Simulation summary

Crystal & Symmetry & Theory & Remark & Computed direct band gap [eV] \\
\hline
ZrSnO4 & Cmmm & DD-RSH-CAM & - & 5.034 \\
1T-titanium disulphide & - & r²SCAN+D3(BJ)-ATM & doubtful: the gap is so narrow that the bands may be crossed or inverted & 0.615 \\